{"formula": "PbCdSn₂Se₄", "sg": "C2/m", "xc": "PET-OMat-S (machine-learned potential)", "energy of formation [eV/atom]": -0.47}
{"formula": "TlInS", "sg": "Cmcm", "xc": "vdW-DF3-opt1", "remark": "doubtful: it includes the strain energy of another functional's geometry", "energy of formation [eV/atom]": -0.40}
{"formula": "Ta₆CN₅", "sg": "Amm2", "xc": "r2SCAN+SOC", "energy of formation [eV/atom]": -1.21}
{"formula": "BaCu₂B₂", "sg": "I4/mmm", "xc": "r2SCAN meta-GGA", "density [g/cm³]": 5.848, "mean distance to the nearest neighbour [Å]": 2.317, "lattice constant a [Å]": 3.782, "lattice constant c [Å]": 11.36, "mean distance from the Cu site to its 4 nearest neighbours [Å]": 2.056}
{"formula": "ZrTa₃C₄", "sg": "Cmmm", "xc": "r2SCAN meta-GGA", "density of states within about 0.2 eV of the Fermi level [states/eV per atom]": 0.283}
{"formula": "RbInSnBr₆", "sg": "P312", "xc": "r2SCAN meta-GGA", "remark": "doubtful: two programs disagree under PBEsol", "hole mass (harmonic mean over directions) [m_e]": 6.041}
{"formula": "Mn₂Co₃Al", "sg": "Cmmm", "case": "+1.5% (100) biaxial strain", "xc": "DFT (PBEsol)", "volume [Å³/atom]": 11.3}
{"formula": "Sr₂CuInO₃Se", "sg": "P4/nmm", "xc": "DFT (PBEsol)", "energy of formation [eV/atom]": -1.86}
{"formula": "ZrTaAs2", "sg": "P-6m2", "xc": "HSE06 hybrid DFT", "volume [Å³/atom]": 18.9}
{"formula": "ordered GaTe₀.₁₂₅Se₀.₈₇₅", "sg": "P3m1", "case": "+1.5% strain along [11-20], no Poisson relaxation", "xc": "MVS", "calculated band gap [eV]": 1.67}
{"formula": "CsKAsF₆", "sg": "P3m1", "xc": "SevenNet-0 (machine-learned potential)", "energy of formation [eV/atom]": -2.44}
{"formula": "Zr2Rh6B", "sg": "Fm-3m", "xc": "HISS", "calculated band gap [eV]": 0.00}
{"formula": "Ba2N2Br", "sg": "C2/c", "case": "-2.4% uniaxial strain along [100]", "xc": "DFT (PBEsol)", "lowest optical phonon at the zone centre (negative if imaginary) [cm⁻¹]": 64.43}
{"formula": "K₂TlInO₄", "sg": "P2/m", "xc": "HSE06 hybrid DFT", "calculated smallest direct gap [eV]": 2.736}
{"formula": "BaGa₂S₂Te₂", "sg": "Cccm", "xc": "PET-MAD-S 1.6 (machine-learned potential)", "bulk modulus [GPa]": 28}
{"formula": "PtAu2", "sg": "C2/m", "case": "+2.4% uniaxial strain along [100]", "xc": "r2SCAN meta-GGA", "lattice constant a [Å]": 9.291, "lattice constant b [Å]": 3.958, "lattice constant c [Å]": 5.802, "density [g/cm³]": 19.47, "mean distance to the nearest neighbour [Å]": 2.824, "shortest distance from Au to its first shell of neighbours [Å]": 2.831}